Calculated properties

| compound | space group | system | method | remark | result |
|---|---|---|---|---|---|
| wurtzite ZnO(10-10) fluorinated to 11.9 F/nm² | - | surface Zn atom (bonded to 2 F and O, and to F of the adsorbate; 1.2 Å below the adsorbate-free surface's top heavy atom; one of 2 alike) beside reacted ClF3 (split into ClF2 (on O and Zn) and F (on Zn)), coverage 0.75 per nm² | r2SCAN on r2SCAN+rVV10 geometries | the surface is metastable, as it has a lower form; other products may be lower | net Bader charge of the zinc atom in the ground state 1.42 e; Bader charge of Zn with the core hole (hole charge included) 2.03 e; highest minus lowest initial-state Zn 2p3/2 core-level shift (CLS) among like atoms 0.13 eV |
| Re_Ta in a-Ta50C25N25 | - | mean over sites | PBEsol on r2SCAN geometries | not checked against measurements; a learned potential made the glass; sites were chosen for an easy hop of the host's atom | impurity–vacancy binding energy with a neighboring V_Ta (positive values mean attraction) -0.25 eV; migration barrier into a neighboring Ta vacancy 1.54 eV; excess activation energy of vacancy-mediated hopping over Ta's own (hop barrier difference less vacancy binding) 0.46 eV |
| O vacancy near the interface of HfO2/SiO2 on Si(001) (model 2) | - | 3.1 Å into the amorphous HfO2 from interface 3, the second interface of SiO2 with HfO2, at a site bonded to 3 Hf | DFT-HSE06 | one site in one model; this method missed its lab check | A_iso(177Hf) of the atom with the highest spin population, q = +1 316.9 MHz |
| GaN(0001) with an Cl to top-Ga ratio of 3:4 | - | one impact of a neutral 50 eV Ar atom, incident along the normal, on a line that passes 1.65 Å from Cl 1.8 Å above the top and 1.91 Å from Cl 1.8 Å above the top, slab at 0 K, depths below the host's highest atom, negative above it | r2SCAN molecular dynamics | one trajectory, not a mean | nearest-neighbor distance d_NN of the projectile at 29.9 fs 1.36 Å; nearest-neighbor distance d_NN of the projectile at 56.2 fs 2.14 Å; nearest-neighbor distance d_NN of the projectile at 101.9 fs 2.99 Å; nearest-neighbor distance d_NN of the projectile at 166.7 fs 2.38 Å; nearest-neighbor distance d_NN of the projectile at 206 fs 3.10 Å |
| fifth transition state in the aqueous oxidation of the Cd-Te bond of Cd(OH)(H2O)2-TeH (a cluster model of CdTe) by H2O2 | - | 3 further explicit waters, etchant at 1 mol/L, multistep oxidation; at this point: H transfer | B3LYP-D4/C-PCM | - | Cd(central)–Te(leaving) bond length 2.868 Å; absolute value of the imaginary frequency 850 cm^-1 |
| W substituting for Mo at the (211) twin boundary in C11b MoSi2 | - | substituting on the most compressed Mo site, one solute atom per 0.85 nm² | DFT-r2SCAN | not checked against measurements | energy of the segregated solute minus that of the solute on a substitutional site in bulk MoSi2 0.03 eV |
| CH3 adsorbed on Ru/Si-terminated CsCl-type RuSi(110) precovered with 7.2 Cl per nm² | - | 0.97 nm² cell | RPBE//rev-vdW-DF2 | the same calculation in rev-vdW-DF2 missed its lab check on clean surfaces; the surface itself rearranges; the layer rearranges into a higher form than its reference, and a lower one may exist | energy of adsorption (negative = exothermic) -1.08 eV; weakening of adsorption relative to the clean surface (positive if weaker) 0.26 eV |
| low-quartz SiO2(0001), bare, siloxane-terminated | - | N atom (in C9H24HfN3; bonded to 2 C and Hf; one of 3 alike) of the adsorbed product of the step Hf(NEtMe)4 → Hf(NEtMe)3* + NEtMe*, coverage 0.70 per nm² | HSE06 ΔSCF on r2SCAN+rVV10 geometries | its lab check passed, but had no case like this; the product may have lower forms | N 1s core-level binding energy (CLBE, from the surface's pre-adsorption vacuum level, aligned to one measured peak) 403.07 eV |
| one Ar atom on free-standing monolayer 1H-MoS2 with a vacancy of one Mo and three of its S neighbours (cut from the upper face) | - | - | transition-state theory on rev-vdW-DF2 on r2SCAN+rVV10 geometries | not checked against measurements; the defect has reconstructed, with an atom moved to another site; rough, by a factor of ten or more; no tunnelling | log10(rate/s⁻¹) for single-pore barrier crossing from the gas (p = 1 bar, T = 25 °C) -63.0; log10(rate/s⁻¹) for single-pore barrier crossing from the gas (p = 1 bar, T = 400 °C) -24.4 |
| aqueous cleavage of the Si-Si bond of Si(OH)3-SiH2BH3⁻ (a cluster model of boron-doped silicon) by water | - | 3 further explicit waters, in pure water, an alternative to the lowest path found, direct path with no adduct | DLPNO-CCSD(T)/CBS//B3LYP-D4 plus ωB97M-V/SMD solvation | this method missed its lab check | free energy of activation ΔG_act (25 °C, max. rise from reactants or any prior minimum) 175.6 kJ/mol |
| a rearranged form of amorphous Si3N4 with NH2 and NH, after adsorbing 0.9 HCl per nm² | - | 1.16 nm² cell | r2SCAN+rVV10 | a rebuilt layer, which a real surface needn't reach; one patch of a glass that a learned potential made; the starting surface has a lower form | shift of the vacuum level from the unmodified surface, relative to the potential deep in the slab -0.10 eV |
| NH2O⁻-mediated Si–Ge bond scission in the SiGe model cluster Si(GeH3)2(OH)-GeH3 in water | - | 3 further explicit waters, etchant at 1 mol/L, associative path | ωB97M-V/SMD//B3LYP-D4 | this method missed its lab check; the change with temperature is unreliable; ωB97M-V's barriers for Ge and SiGe are far above those from measured etch rates | free energy of activation ΔG_act (80 °C, max. rise from reactants or any prior minimum) 41.3 kJ/mol; per-bond log10 TST rate (rate in s⁻¹) for 1 M etchant at T = 80 °C 6.8 |
| Ti5Si3 | P63/mcm, #193 | vanadium diffusion by exchange with a vacancy, on Ti's site, paired with a vacancy of Ti | DFT-r2SCAN | this method missed its lab check | E_a for diffusion at constant c_v 3.15 eV |
| baddeleyite (ZrO2) | - | Ta-for-Zr substitution, net spin 0 μB at charge +1 and 1 μB at charge 0 | HISS | such values missed their lab check | vertical PL energy, conduction band electron captured by the defect at q = +1 0.11 eV; Franck-Condon photoionization energy for electron release from charge 0 1.97 eV |
| H-terminated Si(111) | - | reaction Si3H8(g) + H* → Si2H5* + SiH4(g) (exchange with a surface group; the molecule's Si atom gives one of its own H atoms to the leaving group, and takes the surface's) at a surface Si atom, 1.15 nm² cell | transition-state theory on HSE06-D3(BJ)//r2SCAN+rVV10 with a ωB97M-V cluster correction | not checked against measurements | log10 of the rate constant (s⁻¹) for reaction from the adsorbed state at 800 °C 4.4; log10 of the rate constant (s⁻¹) for reaction from the adsorbed state at 1000 °C 5.6 |
| vacuum-separated Hf0.5Zr0.5O2 (-111) slab containing 6 cation layers and constructed from the monoclinic structure (space group P21/c) | - | Hf and Zr in alternate planes, with 2 H2O taken up on each face, doped with 1 Ge for Hf per 44 Å² cell, dopants in the second cation layer at the face with the higher vacuum level before doping | r2SCAN on r2SCAN+rVV10 geometries | not checked against measurements | E_sol (from rutile GeO2, releasing m-HfO2) 0.991 eV per Ge |
| indium gallium oxide (amorphous, 1 In per 1 Ga) | - | O atom (bonded to 2 In and 2 Ga; 2.99 Å from the defect) at interstitial H (charge +1; as a hydroxyl; nearest metals Ga at 2.5 Å, In at 2.7 Å, In at 2.7 Å, Ga at 2.8 Å and In at 3.1 Å) | LAK on r2SCAN geometries | such values missed their lab check; a learned potential made the glass; the sign means little, as η is near 1 | oxygen-17 quadrupolar coupling C_Q -2.58 MHz |
| pseudomorphic Si0.5Ge0.5 on Si(001) | - | Si vacancy (charge 0; 0.7 Å into the Si0.5Ge0.5 from the interface; nearest its centre are Si at 2.0 Å, Si at 2.0 Å and Ge at 2.1 Å) in a stack | PBEsol on HSE06 geometries | atoms' shifts narrowly missed their lab check; one small model of the interface | initial-state ΔBE(Si 2p) due to the defect (avg. of 2 atoms, 2.0 Å from defect center) 0.43 eV; initial-state ΔBE(Ge 2p) due to the defect (avg. of 2 atoms, 2.1 Å from defect center) 0.07 eV; initial-state ΔBE(Ge 2p) due to the defect (avg. of 2 atoms, 3.5 Å from defect center) 0.11 eV; defect-induced initial-state Si 2p core-level shift for one atom 3.6 Å from the defect center 0.25 eV; defect-induced initial-state Ge 2p core-level shift for one atom 3.6 Å from the defect center 0.09 eV; initial-state ΔBE(Si 2p) due to the defect (avg. of 3 atoms, 3.8 Å from defect center) -0.07 eV |
| AlN(10-10), with one OH on each top Al and one H on each top N | - | band of the C-H stretch of CH3 bonded to N (the highest in wavenumber of 3 such; one mode per cell) at the reacting site after the step O-H* + Hf(NMe2)4 → O-Hf(NMe2)3* + HNMe2, 0.9 nm² cell | rev-vdW-DF2 | the product may have lower forms | harmonic frequency 2993 cm^-1 |
| reconstructed bare monoclinic HfO2(001) with 2.8 nm⁻² of O sites then each taken by 2 F | - | recoil ejection of HfF2 from the surface, kick along the outward normal to the group HfF2 as a whole with ligands that it shared with its neighbours, which has 4 Hf-O and 2 F-Hf bonds to the surface and whose Hf lies 1.21 Å below the highest atom, 1.06 nm² cell at 0 K | DFT-r2SCAN | - | mean length of its Hf–O bonds with the surface prior to the kick 2.11 Å; mean length of its F–Hf bonds with the surface prior to the kick 2.14 Å; mean Hf-F bond length within the group before the kick 2.08 Å; pre-recoil total Bader charge of the fragment 1.17 e; net Bader charge of the kicked hafnium atom prior to recoil 2.64 e; pre-recoil average Bader net charge of the hafnium atoms bonded to it 2.67 e |
| gallium zinc oxide (amorphous, 2 Ga per 1 Zn) | - | Ga atom (bonded to 4 O; to 5 O without the defect; 2.38 Å from the defect) at an O vacancy (charge 0; the missing O was bonded to 2 Ga and 1 Zn; nearest metals Ga at 1.7 Å, Zn at 1.7 Å, Ga at 2.4 Å, Ga at 3.2 Å and Ga at 3.5 Å) | LAK on r2SCAN geometries | such values missed their lab check; a learned potential made the glass | C_Q(⁷¹Ga) -15.4 MHz |
| thermal Ni ALD on Ni(111) with Ni(iPr-dad)2 as the precursor and HCOOH as the co-reactant | - | doses: 10 Pa for 2 s then 100 Pa for 10 s, with 5 s purges, iPr-dad: 1,4-diisopropyl-1,4-diazabutadiene | a mean-field microkinetic model on rev-vdW-DF2 (worse than guessing on published processes) | this model missed its lab check; may miss an oxide, with no Hubbard U; the model has no sink for the precursor's carbon, so any that stays limits growth; the precursor may go on decomposing, so the real window may end far lower; the film may be impure | lower bound of the atomic layer deposition temperature window, scanned over 50–400 °C 325 °C |
| As vacancy near where Al2O3 meets the cation-terminated (001) face of In0.5Ga0.5As | - | 4.9 Å into the In0.5Ga0.5As from interface 1, the upper cation-terminated (001) face of In0.5Ga0.5As against Al2O3, at a site bonded to 2 Ga + 2 In | DFT-r2SCAN | one site in one model; one charge is only metastable; the defect moves or rebonds away from this site; includes a wider rearrangement of the stack; the same calculation in HSE06 missed its lab check | energy of the -2/-3 transition level relative to the valence-band edge of In0.5Ga0.5As 0.90 eV |
| Cu2O(111) (clean surface) | - | surface Cu atom (bonded to O, and to O of the adsorbate; 0.6 Å below the adsorbate-free surface's top heavy atom) beside intact adsorbed iPrOH, coverage 0.81 per nm² | r2SCAN ΔSCF on r2SCAN+rVV10 geometries | its lab check passed, but had no case like this; another termination may be more stable; the surface is metastable, as it has a lower form; includes a rearrangement of the slab; less sure for a transition metal in a compound | Cu 2p3/2 chemical shift referenced to the substrate's own Cu 2p3/2 line 0.30 eV; initial-state term of ΔE_B(Cu 2p3/2) relative to the substrate line -0.21 eV; Cu 2p3/2 final-state shift vs. the substrate line 0.51 eV |